crystal  symmetry  case  functional  theoretical band-gap energy [eV]
(001) tetragonal Rh8Ni surface  I4/mmm  7.5 Å thick  HISS  0.0